Task: estimate the DFT (LDA) result for a (110) film of Ca2Sn2AsP (about 12 Å thick, with Y for the outermost Ca) (remark: doubtful).
Answer: density of states within about 0.2 eV of the Fermi energy 0.238 states/eV per atom

Q: What does DFT (r2SCAN) give for FeMnAl2 (P4/mmm)?
A: The a-axis length is 2.891 Å and the c is 5.959 Å.

Task: estimate the PET-OMat-S (machine-learned potential) result for BaYIn₂ (P4/mmm) (remark: without LO-TO splitting).
Answer: highest phonon wavenumber at q = 0 (without LO–TO splitting) 114 cm⁻¹

Task: estimate the r²SCAN+D3(BJ) result for Ir_{Ni} in O1-nickel dioxide (sublattice concentration 1/9).
Answer: a-axis length 2.824 Å, c 4.319 Å, doped-site bond distance d_avg, averaged over the 6 nearest neighbours 1.975 Å and per-atom volume change ΔV/V0 2.310 %